HSE12s gives Tl2Te (P-3m1) a computed energy gap of 0.31 eV.
HSE06 gives Ba2Zn (I4/mmm) a computed energy gap of 0.00 eV.
SG4 gives monoclinic AuAlS2 (C2/m) a computed energy gap of 1.42 eV.
HSE06 gives Ag3PtAu4Al8 (P1) a computed energy gap of 0.00 eV.
HSE06 predicts that the (001) surface of CoPTe (P21/c) (11.5 Å film) has a computed energy gap of 0.40 eV.
HSE06 predicts that CdHg3ZnSe5 (Imm2) has a computed energy gap of 0.52 eV.
r²SCAN+rVV10 gives tetragonal WMo2Cr (110) (P4/mmm) (8.7-Å-thick slab) a computed energy gap of 0.00 eV.
HSE06 gives hexagonal Ti6ZnTe2 (10-10) (P-62m) (18.3-Å-thick slab) a computed energy gap of 0.00 eV.